{"compound": "Nb2Ni", "space_group": "Fmmm, no. 69", "method": "GGA-PBEsol", "mean density of states in a window of roughly ±0.4 eV centred on E_F [states/eV per atom]": 0.852, "ω_max(Γ) of the simulation cell [1/cm]": 259.7}
{"compound": "HfPtZn", "space_group": "P-62m, no. 189", "method": "r²SCAN", "cell volume per atom [Å^3/atom]": 17}
{"compound": "Ta2VIr3Rh3Zn3", "space_group": "Imm2, no. 44", "method": "GGA-PBEsol", "ΔE_f [eV/atom]": -0.5}
{"compound": "Ag3PS4", "space_group": "P-43m", "system": "+1% biaxial strain in the (111) plane", "method": "GGA-PBEsol", "energy relative to the unstrained structure [meV/atom]": 1.072, "mean in-plane stress (negative in compression) [GPa]": 0.826}